Calculated properties

DFT (PBEsol) run on NaMgF3 (Cmcm), started as Cmcm finished: computed minimum direct band gap = 6.709 eV
PET-OMAD-S (machine-learned potential) run on NaCl-type lanthanum phosphide finished: polycrystalline longitudinal sound velocity = 4.247 km/s, speed of sound (shear waves, polycrystal) = 1.961 km/s, Debye temperature (elastic) = 219.4 K